Calculated properties

Within harmonic phonons (r2SCAN+rVV10, with PBEsol+U's Born charges), monoclinic MnAs2S4 [C2/m] is found to have a r2SCAN wavenumber of the lowest Γ-point optical phonon (negative when imaginary) of 9 1/cm, a r2SCAN frequency of the highest-lying Γ phonon before the LO-TO correction of 375 1/cm, a lowest phonon frequency at cell-doubling wave vectors from r2SCAN (negative values denote imaginary modes) of 7 1/cm, a r²SCAN minimum phonon frequency (negative if imaginary, otherwise set to 0) of 0 1/cm, a phonon cutoff frequency from r2SCAN of 377 1/cm and a ⟨ω_ph⟩ (r2SCAN) of 189 1/cm.

Within strained cells' levels (r2SCAN, without spin-orbit coupling), tetragonal CuInSiS4 [I-4] is found to have a hole deformation potential of 0.8 eV.

Ba2MnTe3 [Pnma] was studied in DFT-r2SCAN, where its maximum on-site magnetic moment equals 4.32 μB, its saturation magnetisation μ_0M_s equals 0.00 T and its energy of the lowest non-ferromagnetic order relative to the ferromagnetic state equals -31 meV per magnetic atom.

Within DFT-r2SCAN, rhombohedral SbSiTe3 [R-3] (carriers: electrons, per-atom: 0.02) is found to have a T_c at 0.02 e/atom electron doping (r2SCAN) of 1.5 K, a r2SCAN superconducting transition temperature from anisotropic theory with 0.02 added electrons per atom of 1.5 K, a r2SCAN electron-phonon coupling constant λ at a doping of 0.02 electrons per atom of 0.56 and an ω_log (r2SCAN, electron doping of 0.02 e/atom) of 7.7 meV.

cubic HfCu4Cd [F-43m] was studied in DFT-r2SCAN, where its λ⟨ω²⟩ (r2SCAN) equals 19 meV² and its logarithmically averaged phonon energy ħω_log equals 13.9 meV.

Ge4Se3S [P-1] was studied in derived from AMSET without the carriers' screening of phonons (r2SCAN's bands fitted to HSE06's, with spin-orbit coupling), and from the phonons' Boltzmann equation (r2SCAN+rVV10), where its maximum figure of merit zT under electron doping at 300 K based on the computed lattice thermal conductivity equals 0.244.

Cu2CoTeO6 [I212121] was studied in r2SCAN+U, where its average volume per atom equals 11.0 A^3/atom.

Within r2SCAN+rVV10, the (110) surface of orthorhombic RbCuBr2 [Cmcm] is found to have a surface energy per unit area of 0.26 J m⁻².

rhombohedral Mg2CdWO6 [R3] was studied in DFT-r2SCAN (remark: without LO-TO splitting), where its highest optical phonon frequency at Γ equals 800 1/cm.

GeAsSe [Pnna] (wavelength: 355, thickness: 2000, diameter: 50, bias: 3, gap: HSE06, bands: semilocal) was studied in HSE06, with r2SCAN's spin-orbit correction, where its calculated band gap energy E_g of the photodiode material equals 2.25 eV.

Within Boltzmann equation in r2SCAN+rVV10, tetragonal In2TeSe2 [I41md] is found to have a coherence fraction κ_C/(κ_P + κ_C) at 300 K from r2SCAN BTE calculations of 5.55 %, an anisotropy factor κ_lat(max)/κ_lat(min) at T = 300 K from the BTE with the r2SCAN meta-GGA of 1.03, a smallest principal value of the lattice thermal conductivity tensor at 300 K from the Boltzmann transport equation with r²SCAN of 1.20 W/mK, a ⟨Γ/ω⟩ (phonon BTE, r2SCAN, 300 K) of 1.96 % and a BTE-calculated mean phonon thermal conductivity κ_ph at 300 K using the r²SCAN functional of 1.22 W/mK.

MoRu7 [P-6m2] was studied in DFT-r2SCAN, where its shear modulus G equals 197 GPa and its elastic modulus (E) equals 493 GPa.